Computed values

At the r²SCAN with spin–orbit coupling level, RbFr₃F₄ (space group Cmmm) shows a VB spin splitting of 0.00 meV, an α (VB spin splitting) of 0.00 eV Å, a magnitude of the conduction-band spin splitting of 0.00 meV and a conduction-band spin-splitting coefficient α of 0.00 eV Å.

At the r²SCAN with spin–orbit coupling level, Ga2S3 (space group Imm2) shows a VB spin splitting of 0.00 meV and a magnitude of the conduction-band spin splitting of 0.00 meV.

According to r²SCAN with spin–orbit coupling, La₂O₄ (space group C2/m) has a VB spin splitting of 0.00 meV, an α (VB spin splitting) of 0.00 eV Å, a magnitude of the conduction-band spin splitting of 0.00 meV and a conduction-band spin-splitting coefficient α of 0.00 eV Å.

According to r²SCAN with spin–orbit coupling, CaKCsH₄ (space group I4mm) has a VB spin splitting of 52 meV and a magnitude of the conduction-band spin splitting of 0.00 meV.

According to r²SCAN with spin–orbit coupling, Ba₃P₂ (space group P3̄m1) has a VB spin splitting of 0.00 meV, an α (VB spin splitting) of 0.00 eV Å, a magnitude of the conduction-band spin splitting of 0.00 meV and a conduction-band spin-splitting coefficient α of 0.00 eV Å.

According to r²SCAN with spin–orbit coupling, TlNaCsSb (space group R3m) has a VB spin splitting of 220 meV and a magnitude of the conduction-band spin splitting of 250 meV.

According to r²SCAN with spin–orbit coupling, CuCdAlS3 (space group Cm) has a VB spin splitting of 2 meV and a magnitude of the conduction-band spin splitting of 0.00 meV.

At the r²SCAN with spin–orbit coupling level, Ac₂TlK₃O₆ (space group C2/m) shows a VB spin splitting of 0.00 meV, an α (VB spin splitting) of 0.00 eV Å, a magnitude of the conduction-band spin splitting of 0.00 meV and a conduction-band spin-splitting coefficient α of 0.00 eV Å.

At the r²SCAN with spin–orbit coupling level, Na3AcBi2S6 (space group C2/m) shows a VB spin splitting of 0.00 meV, an α (VB spin splitting) of 0.00 eV Å, a magnitude of the conduction-band spin splitting of 0.00 meV and a conduction-band spin-splitting coefficient α of 0.00 eV Å.

At the r²SCAN with spin–orbit coupling level, CsPbCl5 (space group Immm) shows a VB spin splitting of 0.00 meV, an α (VB spin splitting) of 0.00 eV Å, a magnitude of the conduction-band spin splitting of 0.00 meV and a conduction-band spin-splitting coefficient α of 0.00 eV Å.

At the r²SCAN with spin–orbit coupling level, C₅H₇N₂O₃PZn (space group P2₁/c) shows a VB spin splitting of 0.00 meV, an α (VB spin splitting) of 0.00 eV Å, a magnitude of the conduction-band spin splitting of 0.00 meV and a conduction-band spin-splitting coefficient α of 0.00 eV Å.

According to r²SCAN with spin–orbit coupling, C₉H₁₃Cl₂NO₂ (space group P2₁) has a VB spin splitting of 1 meV and a magnitude of the conduction-band spin splitting of 1 meV.

At the r²SCAN with spin–orbit coupling level, PdHgBaF₆ (space group C2) shows a VB spin splitting of 2 meV and a magnitude of the conduction-band spin splitting of 10 meV.

At the r²SCAN with spin–orbit coupling level, ZnSr₂AsP (space group P2₁/m) shows a VB spin splitting of 0.00 meV, an α (VB spin splitting) of 0.00 eV Å, a magnitude of the conduction-band spin splitting of 0.00 meV and a conduction-band spin-splitting coefficient α of 0.00 eV Å.

At the r²SCAN with spin–orbit coupling level, KSn2I5 (space group I4/mcm) shows a VB spin splitting of 0.00 meV, an α (VB spin splitting) of 0.00 eV Å, a magnitude of the conduction-band spin splitting of 0.00 meV and a conduction-band spin-splitting coefficient α of 0.00 eV Å.

At the r²SCAN with spin–orbit coupling level, PBr₇ (space group Pnma) shows a VB spin splitting of 0.00 meV, an α (VB spin splitting) of 0.00 eV Å, a magnitude of the conduction-band spin splitting of 0.00 meV and a conduction-band spin-splitting coefficient α of 0.00 eV Å.

According to r²SCAN with spin–orbit coupling, Sr₄Sb₂O (space group P2₁/m) has a VB spin splitting of 0.00 meV, an α (VB spin splitting) of 0.00 eV Å, a magnitude of the conduction-band spin splitting of 0.00 meV and a conduction-band spin-splitting coefficient α of 0.00 eV Å.

According to r²SCAN with spin–orbit coupling, HfP₂Se₆ (space group Fdd2) has a VB spin splitting of 21 meV, a magnitude of the conduction-band spin splitting of 6 meV and a conduction-band spin-splitting coefficient α of 0.06 eV Å.

According to r²SCAN with spin–orbit coupling, SnPtSe (space group Pca2₁) has a VB spin splitting of 40 meV and a magnitude of the conduction-band spin splitting of 67 meV.

According to r²SCAN with spin–orbit coupling, C₁₄H₁₈BrNO₃S (space group P1̄) has a VB spin splitting of 0.00 meV, an α (VB spin splitting) of 0.00 eV Å, a magnitude of the conduction-band spin splitting of 0.00 meV and a conduction-band spin-splitting coefficient α of 0.00 eV Å.

According to r²SCAN with spin–orbit coupling, AgS₂IO₈ (space group C2/m) has a VB spin splitting of 0.00 meV, an α (VB spin splitting) of 0.00 eV Å, a magnitude of the conduction-band spin splitting of 0.00 meV and a conduction-band spin-splitting coefficient α of 0.00 eV Å.

At the r²SCAN with spin–orbit coupling level, PbKCsBr₄ (space group I4mm) shows a VB spin splitting of 15 meV, an α (VB spin splitting) of 0.49 eV Å, a magnitude of the conduction-band spin splitting of 30 meV and a conduction-band spin-splitting coefficient α of 0.95 eV Å.

According to r²SCAN with spin–orbit coupling, Ca₃Br₅Cl (space group Cmmm) has a VB spin splitting of 0.00 meV, an α (VB spin splitting) of 0.00 eV Å, a magnitude of the conduction-band spin splitting of 0.00 meV and a conduction-band spin-splitting coefficient α of 0.00 eV Å.

At the r²SCAN with spin–orbit coupling level, NiRb₂S₂ (space group Immm) shows a VB spin splitting of 0.00 meV, an α (VB spin splitting) of 0.00 eV Å, a magnitude of the conduction-band spin splitting of 0.00 meV and a conduction-band spin-splitting coefficient α of 0.00 eV Å.